Calculated properties

Al-doped 4H-SiC (10^20.7 cm⁻³) grown at 1600 °C with an anion share of 1
functional: VASP (PBEsol with hybrid band edges)
log10 of the holes per cm³: 17.52
log10 of the compensating charge per cm³: 19.86
supersaturation: 0.697 eV

niobium-doped WS₂ with a dopant concentration of 10^20.65 cm⁻³, grown at 1100 °C and anion share 0.92
functional: VASP (PBEsol with hybrid band edges)
log10 of the holes per cm³: 20.65
acceptor level: 0.186 eV
log10 of the solubility per cm³: 20.58
supersaturation: 0.0525 eV

ZnTe grown in a hydrogen ambient (10^0 bar, 1000 °C, anion share 0.55) with Li at a doping level of 10^16.3 cm⁻³ and given a post-growth anneal at 450 °C
functional: our DFT code (r2SCAN)
log10 of the holes per cm³: 18.67
log10 of the compensating charge per cm³: 13.31
log10 of the solubility per cm³: 20.60
supersaturation: -1.29 eV